First-principles data

When the reaction O-[C6H12BO2]* + HfCl4 → O-HfCl3* + [C6H12BO2]Cl at a full inhibitor layer of pinacolborane (bound by HBpin + H* → BC6H12O2* + H2; 3.3 per nm²) on amorphous HfO2 with 6.7 OH per nm² (1.19 nm² cell, gas at 10 Pa) is calculated with transition-state theory on r2SCAN+rVV10 (remark: not checked against measurements; a surface atom is drawn up, over an unknown barrier; an unconfirmed saddle; includes a rearrangement of the surface; one patch of a glass that a learned potential made; other bonds change too; the top may be a constrained point on the way into the layer; with estimated vibrations), the log₁₀ of the net reaction rate per surface site (s⁻¹) at 150 °C, side reactions ignored is -14.3, the log₁₀ of the net reaction rate per surface site (s⁻¹) at 250 °C, side reactions ignored is -11.8 and the log₁₀ of the net reaction rate per surface site (s⁻¹) at 350 °C, side reactions ignored is -10.1.

We ran transition-state theory on r2SCAN+rVV10 on the reaction [C4H9S]* + Ta(NMe2)5 → NMe2* + [C4H9S]Ta(NMe2)4 (Ta(NMe2)5 = pentakis(dimethylamido)tantalum) at a full inhibitor layer of butanethiol (bound by BuSH → C4H9S* + ½ H2; 6.1 per nm²), less one molecule per cell, on bare tungsten(110) (at a gas pressure of 10 Pa, in a 1.48 nm² simulation cell) (remark: not checked against measurements; an inhibitor lifts off the surface, over an unknown barrier; from a constrained structure, not a true saddle; the final products' energy is unknown; the reference layer relaxed to a lower form; with estimated vibrations) and found that its log₁₀ of the net reaction rate per surface site (s⁻¹) at 150 °C, side reactions ignored is -99.9, its log₁₀ of the net reaction rate per surface site (s⁻¹) at 250 °C, side reactions ignored is -82.0 and its log₁₀ of the net reaction rate per surface site (s⁻¹) at 350 °C, side reactions ignored is -69.8.

When the reaction Ru(PhEt)(Et-chd) → C16H21Ru* + H* (by C-H scission; Ru(PhEt)(Et-chd) = (1-ethyl-1,4-cyclohexadiene)(ethylbenzene)ruthenium) on TiN(111) capped by 1 ML O in the next-layer N positions, with one in three O bearing H (at a gas pressure of 10 Pa, in a 0.93 nm² simulation cell) is calculated with transition-state theory on rev-vdW-DF2//r2SCAN+rVV10 (remark: this method missed its lab check on sticking probabilities; crowded by its periodic images; the product can fall back, so it assumes a further step that takes 1 s; with estimated vibrations), the log₁₀ of the net reaction rate per surface site (s⁻¹) at 150 °C, side reactions ignored is -31.7, the log₁₀ of the net reaction rate per surface site (s⁻¹) at 250 °C, side reactions ignored is -29.0, the log₁₀ of the net reaction rate per surface site (s⁻¹) at 350 °C, side reactions ignored is -27.1 and the log₁₀ of the net reaction rate per surface site (s⁻¹) at 450 °C, side reactions ignored is -25.7.

We ran transition-state theory on optB88-vdW//r2SCAN+rVV10 on the reaction AlCl3 → AlCl* + Cl* + Cl* (in which further bonds part too) on bare molybdenum(110) (at a gas pressure of 10 Pa, in a 1.12 nm² simulation cell) (remark: r2SCAN+rVV10 missed its lab check on sticking probabilities; other bonds change too; the saddle may be that of another motion; with estimated vibrations) and found that its log₁₀ of the net reaction rate per surface site (s⁻¹) at 150 °C, side reactions ignored is 4.3, its log₁₀ of the net reaction rate per surface site (s⁻¹) at 250 °C, side reactions ignored is 4.3, its log₁₀ of the net reaction rate per surface site (s⁻¹) at 350 °C, side reactions ignored is 4.3 and its log₁₀ of the net reaction rate per surface site (s⁻¹) at 450 °C, side reactions ignored is 4.2.

We ran transition-state theory on rev-vdW-DF2//r2SCAN+rVV10 on the reaction Si-H* + Hf(NEtMe)4 → Si-Hf(NEtMe)3* + HNEtMe (Hf(NEtMe)4 = tetrakis(ethylmethylamido)hafnium) on (101)-oriented α-cristobalite SiO2 with surface Si–H species at an areal density of 4.9 nm⁻² (at a gas pressure of 10 Pa, in a 1.63 nm² simulation cell) (remark: this method missed its lab check on sticking probabilities; with estimated vibrations) and found that its log₁₀ of the net reaction rate per surface site (s⁻¹) at 150 °C, side reactions ignored is -14.0, its log₁₀ of the net reaction rate per surface site (s⁻¹) at 250 °C, side reactions ignored is -12.5, its log₁₀ of the net reaction rate per surface site (s⁻¹) at 350 °C, side reactions ignored is -11.5 and its log₁₀ of the net reaction rate per surface site (s⁻¹) at 450 °C, side reactions ignored is -10.7.

When the reaction Ru(cymene)(chd·H)* + H2 → RuH(cymene)* + chd·H2 on amorphous TiO2 with 4.1 OH·nm⁻² following the surface reaction O-H* + Ru(cymene)(chd) → O-Ru(cymene)(chd·H)* (at a gas pressure of 10 Pa, in a 1.46 nm² simulation cell) is calculated with transition-state theory on rev-vdW-DF2//r2SCAN+rVV10 (remark: not checked against measurements; a lower path may exist; an approximate top, which may be no true saddle; one patch of a glass that a learned potential made), the log₁₀ of the net reaction rate per surface site (s⁻¹) at 150 °C, side reactions ignored is -10.5, the log₁₀ of the net reaction rate per surface site (s⁻¹) at 250 °C, side reactions ignored is -8.0, the log₁₀ of the net reaction rate per surface site (s⁻¹) at 350 °C, side reactions ignored is -6.3 and the log₁₀ of the net reaction rate per surface site (s⁻¹) at 450 °C, side reactions ignored is -5.1.

We ran transition-state theory on optB88-vdW//r2SCAN+rVV10 on the reaction C2H2N3* + H2O → triazole + OH* at a full inhibitor layer of 1,2,4-triazole (bound by triazole + NH2* → C2H2N3* + NH3; 3.4 per nm²) on a-Si3N4 with 4.3 NH2/nm² and 4.3 NH/nm² (at a gas pressure of 10 Pa, in a 1.16 nm² simulation cell) (remark: r2SCAN+rVV10 missed its lab check on layers' densities and losses; a higher saddle may lie on the way; a lower path may exist; its edge-sharing tetrahedra may be unusually reactive; one patch of a glass that a learned potential made; the loss may only thin the layer; the slab has a lower form) and found that its log₁₀ of the net reaction rate per surface site (s⁻¹) at 150 °C, side reactions ignored is -18.4, its log₁₀ of the net reaction rate per surface site (s⁻¹) at 250 °C, side reactions ignored is -14.9, its log₁₀ of the net reaction rate per surface site (s⁻¹) at 350 °C, side reactions ignored is -12.5 and its log₁₀ of the net reaction rate per surface site (s⁻¹) at 450 °C, side reactions ignored is -10.8.

We ran transition-state theory on r2SCAN+rVV10 on the reaction Hf(NMe2)4 → Hf(NMe2)3* + NMe2* (Hf(NMe2)4 = tetrakis(dimethylamido)hafnium) at a full inhibitor layer of phenol (bound by phenol → C6H5O* + ½ H2; 2.5 per nm²), less one molecule per cell, on bare Ru(0001) (1.57 nm² cell, gas at 10 Pa) (remark: not checked against measurements; the inhibitors move aside, over an unknown barrier; with estimated vibrations) and found that its log₁₀ of the net reaction rate per surface site (s⁻¹) at 150 °C, side reactions ignored is -1.0, its log₁₀ of the net reaction rate per surface site (s⁻¹) at 250 °C, side reactions ignored is -2.1 and its log₁₀ of the net reaction rate per surface site (s⁻¹) at 350 °C, side reactions ignored is -2.8.

When the reaction Hf(NMe2)4 → Hf(NMe2)3* + NMe2* (Hf(NMe2)4 = tetrakis(dimethylamido)hafnium) at a full inhibitor layer of butyltrihydroxysilane (bound by Si(nBu)(OH)3 → SiC4H11O3* + ½ H2; 5.4 per nm²) on bare Cu(111) (1.48 nm² cell, gas at 10 Pa) is calculated with transition-state theory on r2SCAN+rVV10 (remark: not checked against measurements; a surface atom is drawn up, over an unknown barrier; from a constrained structure, not a true saddle; its electronic state is in doubt; the final products' energy is unknown; the reference layer relaxed to a lower form; with estimated vibrations), the log₁₀ of the net reaction rate per surface site (s⁻¹) at 150 °C, side reactions ignored is -47.1, the log₁₀ of the net reaction rate per surface site (s⁻¹) at 250 °C, side reactions ignored is -39.1 and the log₁₀ of the net reaction rate per surface site (s⁻¹) at 350 °C, side reactions ignored is -33.7.

When the reaction Si-H* + MoOCl4 → Si-(MoOCl4·H)* on Si(100)-(2×1) with two H per dimer, one on each dimer atom (at a gas pressure of 10 Pa, in a 1.18 nm² simulation cell) is calculated with transition-state theory on rev-vdW-DF2//r2SCAN+rVV10 (remark: this method missed its lab check on sticking probabilities; a higher saddle may lie on the way; an electron probably moves on adsorption; its electronic state is in doubt; the product can fall back, so it assumes a further step that takes 1 s; with estimated vibrations), the log₁₀ of the net reaction rate per surface site (s⁻¹) at 150 °C, side reactions ignored is -8.0, the log₁₀ of the net reaction rate per surface site (s⁻¹) at 250 °C, side reactions ignored is -8.9, the log₁₀ of the net reaction rate per surface site (s⁻¹) at 350 °C, side reactions ignored is -9.4 and the log₁₀ of the net reaction rate per surface site (s⁻¹) at 450 °C, side reactions ignored is -9.8.

When the reaction [C6H6N]* + HfCl4 → Cl* + [C6H6N]HfCl3 at a full inhibitor layer of aniline (bound by aniline → C6H6N* + ½ H2; 3.0 per nm²) on bare rhodium(111) (at a gas pressure of 10 Pa, in a 0.99 nm² simulation cell) is calculated with transition-state theory on rev-vdW-DF2//r2SCAN+rVV10 (remark: not checked against measurements; from a constrained structure, not a true saddle; its electronic state is in doubt; r2SCAN+rVV10's magnetism here may be an artefact; the separated products may be too high; with estimated vibrations), the log₁₀ of the net reaction rate per surface site (s⁻¹) at 150 °C, side reactions ignored is 3.7, the log₁₀ of the net reaction rate per surface site (s⁻¹) at 250 °C, side reactions ignored is 3.7 and the log₁₀ of the net reaction rate per surface site (s⁻¹) at 350 °C, side reactions ignored is 3.4.

We ran transition-state theory on rev-vdW-DF2//r2SCAN+rVV10 on the reaction O-H* + Ru(EtCp)2 → O-Ru(EtCp)* + EtCpH (Ru(EtCp)2 = bis(ethylcyclopentadienyl)ruthenium) at a full inhibitor layer of 3-hexyne (bound by hexyne + H* → C6H11*; 2.8 per nm²) on w-CoO(0001) with a bridging OH density of 5.7 × 10¹⁴ cm⁻² (Co native oxide model) (at a gas pressure of 10 Pa, in a 1.40 nm² simulation cell) (remark: not checked against measurements; from a constrained structure, not a true saddle; the final products' energy is unknown; this method nearly closes the oxide's gap; with estimated vibrations) and found that its log₁₀ of the net reaction rate per surface site (s⁻¹) at 150 °C, side reactions ignored is -75.6, its log₁₀ of the net reaction rate per surface site (s⁻¹) at 250 °C, side reactions ignored is -61.3 and its log₁₀ of the net reaction rate per surface site (s⁻¹) at 350 °C, side reactions ignored is -51.6.

We ran transition-state theory on optB88-vdW//r2SCAN+rVV10 on the reaction [C6H6N]* + GaCl3 → Cl* + [C6H6N]GaCl2 at a full inhibitor layer of aniline (bound by aniline + OH* → C6H6N* + H2O; 4.5 per nm²) on amorphous Al2O3 surface with an OH density of 7.2 nm⁻² (at a gas pressure of 10 Pa, in a 1.11 nm² simulation cell) (remark: not checked against measurements; an unconfirmed saddle; one patch of a glass that a learned potential made; the slab has a lower form; with estimated vibrations) and found that its log₁₀ of the net reaction rate per surface site (s⁻¹) at 150 °C, side reactions ignored is -15.7, its log₁₀ of the net reaction rate per surface site (s⁻¹) at 250 °C, side reactions ignored is -13.1 and its log₁₀ of the net reaction rate per surface site (s⁻¹) at 350 °C, side reactions ignored is -11.3.

We ran transition-state theory on r2SCAN+rVV10 on the reaction Ru(EtCp)2 → Ru(EtCp)* + EtCp* (Ru(EtCp)2 = bis(ethylcyclopentadienyl)ruthenium) at a full inhibitor layer of aniline (bound by aniline + OH* → C6H6N* + H2O; 4.9 per nm²), less one molecule per cell, on hydroxylated wurtzite ZnO(0001), with 5.6 bridging OH per nm² (1.44 nm² cell, gas at 10 Pa) (remark: not checked against measurements; a structure isn't fully relaxed; a surface atom is drawn up, over an unknown barrier; from a constrained structure, not a true saddle; the final products' energy is unknown; the polar slab has an unscreened field; with estimated vibrations) and found that its log₁₀ of the net reaction rate per surface site (s⁻¹) at 150 °C, side reactions ignored is -97.9, its log₁₀ of the net reaction rate per surface site (s⁻¹) at 250 °C, side reactions ignored is -79.3 and its log₁₀ of the net reaction rate per surface site (s⁻¹) at 350 °C, side reactions ignored is -66.7.